First-principles data

Formula & Functional & Remark & E$_{ads}$ (vs. isolated atom, negative = bound) [eV] \\
\hline
single Ni adatom on uncoated MgO(100) & rev-vdW-DF2 & the same calculation in r2SCAN+rVV10 missed its lab check on metal adatoms; the program warned about an electronic state & -1.804 \\